Q: What does r²SCAN give for the (001) Ni6RuZn surface in I41/amd?
A: The surface energy σ is 2.38 J m-2.